1. NaFeF3 (sodium iron trifluoride) [#63]: r2SCAN+U shifted to the HSE06 gap na(589 nm) 1.50, b-axis refractive index at 589 nm 1.49, refractive index along the c axis at 589 nm 1.49
2. C14H22CoN4O10 [#2]: r2SCAN+rVV10 shifted to the HSE06 gap n(589 nm) at 24° from the a axis 1.49, index of refraction at 589 nm for light polarized 13° from the c-axis 1.71, refractive index at 589 nm in a direction 13° from the b axis 1.72